DFT results

r2SCAN run on non-crystalline In–Ga–Zn oxide with [In]:[Ga]:[Zn] = 2:1:2, 14 Ga atoms, quenched sample no. 6, free of defects (remark: not checked against measurements; a learned potential made the glass) finished: initial-state Ga 1s core-electron binding energy (CEBE) relative to the mean of all Ga atoms, averaged across the 9 with bonds to 4 O = -0.08 eV, initial-state Ga 1s core-electron binding energy (CEBE) relative to the mean of all Ga atoms, averaged across the 5 with bonds to 5 O = 0.14 eV